* ordered GeSe0.25S0.75 (No. 2), Ar interstitial, chemically ordered alloy: r²SCAN+rVV10 (remark: the guest may have taken a host atom's site; this charge state isn't settled) nearest-neighbour Ar–Ge distance, charge state 0 3.09 Å, nearest-neighbour Ar–Ge distance, charge state -2 3.00 Å